DFT results

rSCAN run on Li2AuCl (space group Fm-3m) finished: volume = 18 Å³/atom